Simulation summary

compound	space group	theory	mean ε2 over 800–2500 nm (interband only, no Drude term)
intermetallic WMoSn	I4/mmm	DFT-r2SCAN	15
Na3CuAs3	C2/m	DFT-r2SCAN	6.1
intermetallic W2RhIr	Pmmm	DFT-r2SCAN	23
praseodymium rhodium silicide Pr2Rh3Si	R-3m	DFT-r2SCAN	36
Ca2Zn4GaAl3	P-4m2	DFT-r2SCAN	18
scandium molybdenum silicide Sc2Mo4Si5	Ibam	DFT-r2SCAN	25
Cu3Au	P63/mmc	DFT-r2SCAN	17
ordered ZrGe0.5Si0.5	P21/m	DFT-r2SCAN	36